Computed values

According to MACE-MPA-0 (machine-learned potential), tetragonal AuInSb [#129] has an energy of formation of -0.1 eV/atom.
According to r2SCAN, tetragonal B2CS [#122] has a lattice constant a of 4.149 Å, a lattice constant c of 8.201 Å, a density of 3.091 g/cm³ and a mean distance to the nearest neighbour of 1.726 Å.
According to PET-MAD-S 1.6 (machine-learned potential), tetragonal Ni2CuSn [#139] (biaxially strained by -2% in the (001) plane) has an energy relative to the unstrained cell of 4.615 meV/atom and a mean in-plane stress, positive in tension of -3.274 GPa.
According to r2SCAN+rVV10, monoclinic Ti10CdIn [#12] has a density of states within about 0.4 eV of the Fermi level of 1.210 states/eV per atom.
At the r2SCAN-L level, W2MoSnC4 [P3m1] shows an energy of formation of 0.5 eV/atom.
According to r2SCAN, triclinic W3NbMo2Ru3Ni3 [#2] has a highest zone-centre vibration of the computed cell of 255.7 cm⁻¹ and an energy of mixing from WMoRuNi and WNbRuNi in the Pmmm structure of -4.606 meV/atom.
According to PBEsol, monoclinic ordered Cs0.5Rb0.5AuIF2 [#8] has an energy of formation of -1.4 eV/atom.
According to r2SCAN, rhombohedral KTaF6 [#166] has an energy of formation of -3.5 eV/atom.
At the r2SCAN level, monoclinic HgBiOSe [#5] (lattice fixed to that of HgBiOS) shows a mean distance to the nearest neighbour of 2.386 Å and a mean distance from the Se site to its first shell of neighbours of 2.502 Å.
At the PBEsol level, Sr2Li2CoO2S2 [I4/mmm] (+1.5% uniaxial strain along [001], other dimensions held) shows a lowest optical phonon at the zone centre (negative if imaginary) of 97.37 cm⁻¹.
According to HSE06, Cr2Mn3Al [P4/mmm] (at 10 GPa) has a volume of 11 Å³/atom.
According to HSE06, triclinic KB3S5 [#1] ([010] axis strained uniaxially by -1.2%) has a theoretical band gap of 3.6 eV.
At the HSE12+SOC level, orthorhombic In3AlSbN3 [#25] shows a volume of 18 Å³/atom.
At the PBEsol0+SOC level, fergusonite LuNbO4 [#15] (biaxially strained by +1% in the (001) plane) (remark: without LO-TO splitting) shows a top optical phonon of 835 cm-1.
At the r2SCAN0 level, cubic K2SnH6 [#225] shows a volume of 15 Å³/atom.
According to r2SCAN+rVV10, monoclinic ordered Mo0.5W0.5O2Cl2 [#6] (remark: doubtful) has a mean electron mass of 1.15 m_e.
At the r2SCAN level, tetragonal CdZnSnSe4 [#82] (biaxially strained by +1% in the (001) plane) shows an energy relative to the unstrained cell of 0.746 meV/atom and a mean in-plane stress, positive in tension of 0.431 GPa.
At the r2SCAN level, orthorhombic Cu2MgGeS2Te2 [#42] shows a theoretical smallest direct gap of 0.524 eV.
At the rSCAN level, cubic Pt2Al [#225] shows a density of states within about 0.2 eV of the Fermi level of 0.306 states/eV per atom and a mean Fermi velocity of 10.01 10⁵ m/s.
At the r2SCAN level, tetragonal Ga7As6N [#119] (remark: without LO-TO splitting) shows a top optical phonon of 421 cm-1.
At the revPBE0 level, orthorhombic ordered Cs0.25Rb0.5K0.25H [#65] shows a theoretical band gap of 4.5 eV.
At the r2SCAN level, tetragonal MgAg2TiSe4 [#82] shows an elastic constant C13 of 46.41 GPa, an elastic constant C33 of 59.46 GPa, an elastic constant C44 of 13.04 GPa, a Poisson's ratio (Hill average) of 0.402, a longitudinal speed of sound in a polycrystal of 3.708 km/s and a transverse speed of sound in a polycrystal of 1.503 km/s.
According to PBEsol, tetragonal ScPt2Ni [#123] has a net moment of 0.1 μB/atom.
According to HSE06, tetragonal FeNiZn2 [#123] has a lowest optical phonon at the zone centre (negative if imaginary) of 110.3 cm⁻¹.